Calculated properties

Compound; Space group; Method; Spin contribution to the Ag magnetic moment [Bohr magnetons]
Cs2AgF4; Cmce; SCAN; 0.58